SrAu3In3 (Pmmn); r²SCAN; per-atom electron population of the occupied Au(5d) states: 9.7; occupied Au 5d band center relative to the Fermi level: -4.85 eV; per-atom electron population of the occupied In(5s) states: 1.3; occupied In 5s band center relative to the Fermi level: -5.52 eV; per-atom electron population of the occupied In(5p) states: 2.3; occupied In 5p band center relative to the Fermi level: -3.24 eV
Al8Ag4Ca (I4/mmm); r²SCAN; per-atom electron population of the occupied Ag(4d) states: 9.7; occupied Ag 4d band center relative to the Fermi level: -6.41 eV; per-atom electron population of the occupied Al(3p) states: 2.4; occupied Al 3p band center relative to the Fermi level: -4.03 eV